DFT results

We ran r²SCAN on a neutral bromine vacancy (3-fold site) in ThCs$_2$Br$_5$I (I4mm, No. 107) (36 atoms per supercell) and found that its net spin moment of the cell is 1 μB and its largest spin moment on one atom is 0.370 μB.